Computed values

Within HSE06@PBE, Ca<sub>5</sub>ZnO<sub>6</sub> in P-6m2 is found to have a calculated E<sub>g</sub>^dir of 3.993 eV.
Within PW91, Li<sub>2</sub>AgCl<sub>3</sub> in Immm (+0.8% biaxial strain in the (100) plane) is found to have a calculated E<sub>g</sub>^dir of 3.582 eV.